First-principles data

amorphous InGaZnO4 quenched at 270 K/ps, O atom (bonded to 1 In, 1 Ga and 2 Zn; 3.64 Å from the defect) at interstitial H (charge -1; as a hydroxyl; nearest metals Ga at 2.4 Å, In at 2.6 Å, In at 2.6 Å, Zn at 3.0 Å and Ga at 3.2 Å) by LAK on r2SCAN geometries (remark: such values missed their lab check; a learned potential made the glass; it may ionize in a larger cell; metals trap two of the electrons, and in HSE06 such forms are almost never as stable as charge +1; includes a lasting rearrangement of the glass) => ¹⁷O QCC (C_Q) 3.45 MHz